reaction RuH(PF3)3(g) + e⁻ → RuH(PF3)2⁺(g) + PF3(g) + 2e⁻ by B2GP-PLYP-D3(BJ)//ωB97X-D3(BJ) (remark: not checked against measurements) → 0 K thermochemical limit for the reaction 8.96 eV
gas-phase dissociative ionization e⁻ + MoCl3(NCMe) → MoCl2(NCMe)⁺ (rearranged) + Cl + 2 e⁻, NCMe: acetonitrile by B2GP-PLYP-D3(BJ)//ωB97X-D3(BJ) (remark: not checked against measurements) → 0 K thermochemical limit for the reaction 10.49 eV
dissociative ionization of gas-phase MoCl(CO) by electron impact to give Mo(CO)⁺ + Cl + 2e⁻ by r2SCAN-D4//ωB97X-D3(BJ) (remark: not checked against measurements) → 0 K thermochemical limit for the reaction 11.44 eV
gas-phase dissociative electron attachment e⁻ + MoCp2(NH2) → MoCp(NH2) + Cp⁻ by ωB97M-V//ωB97X-D3(BJ) (remark: not checked against measurements) → 0 K thermochemical limit for the reaction 1.73 eV
gas-phase dissociative electron attachment e⁻ + Mo(cod)(CO)3 → Mo(CO)3⁻ + cod, cod: 1,5-cyclooctadiene by PBE0-D3(BJ)//ωB97X-D3(BJ) (remark: not checked against measurements) → 0 K thermochemical limit for the reaction 1.08 eV
dissociative attachment process e + WCl2Br2 → Cl⁻ + WClBr2 in the gas phase by B2GP-PLYP-D3(BJ)//ωB97X-D3(BJ) (remark: not checked against measurements) → 0 K thermochemical limit for the reaction 0.47 eV
gas-phase ion-pair formation e⁻ + SiI(OMe) → Si(OMe)⁺ + I⁻ + e⁻ by r2SCAN-D4//ωB97X-D3(BJ) (remark: not checked against measurements) → 0 K thermochemical limit for the reaction 6.54 eV
reaction Fe(C2H4)(CO)3(g) + e⁻ → Fe(C2H4)(CO)2⁺(g) + CO(g) + 2e⁻ by r2SCAN-D4//ωB97X-D3(BJ) (remark: not checked against measurements; a ground state's spin is unsure) → 0 K thermochemical limit for the reaction 8.77 eV
dissociative electron attachment to gas-phase GaCl3(C2H4) giving GaCl2(C2H4)⁻ (a weakly bound complex of fragments) + Cl by r2SCAN-D4//ωB97X-D3(BJ) (remark: not checked against measurements) → 0 K thermochemical limit for the reaction 1.46 eV
the gas-phase ion-pair formation e⁻ + RuEt → Ru⁻ + C2H5⁺ + e⁻ by PBE0-D3(BJ)//ωB97X-D3(BJ) (remark: not checked against measurements; a species has a lower, rearranged form; an atom's spin-orbit lowering may be too small) → 0 K thermochemical limit for the reaction 9.44 eV
gas-phase DEA pathway of CF3CHF with CF3⁻ as the ionic fragment and CHF as the neutral fragment, parent molecule: 1,2,2,2-tetrafluoroethyl radical by PBE0-D3(BJ)//ωB97X-D3(BJ) (remark: not checked against measurements) → 0 K thermochemical limit for the reaction 2.57 eV
reaction HfF(NH2)(g) + e⁻ → HfF⁺(g) + NH2(g) + 2e⁻ by r2SCAN-D4//ωB97X-D3(BJ) (remark: not checked against measurements; the spin-orbit correction may lower a closed shell slightly too much) → 0 K thermochemical limit for the reaction 11.39 eV
gas-phase DEA pathway of HfCl(NH3) with HfCl⁻ as the ionic fragment and NH3 as the neutral fragment by B2GP-PLYP-D3(BJ)//ωB97X-D3(BJ) (remark: not checked against measurements) → 0 K thermochemical limit for the reaction 0.82 eV
dissociative ionization of gas-phase WF6 by electron impact to give WF5⁺ + F + 2e⁻ by r2SCAN-D4//ωB97X-D3(BJ) (remark: not checked against measurements) → 0 K thermochemical limit for the reaction 14.12 eV
gas-phase dissociative ionization e⁻ + GaH(OiPr) → GaH⁺ + OiPr + 2 e⁻ by CCSD(T)//ωB97X-D3(BJ) (remark: not checked against measurements) → 0 K thermochemical limit for the reaction 10.93 eV
gas-phase dissociative electron attachment e⁻ + TiCl(NMe2) → Ti(NMe2)⁻ + Cl by CCSD(T)//ωB97X-D3(BJ) (remark: not checked against measurements) → 0 K thermochemical limit for the reaction 4.37 eV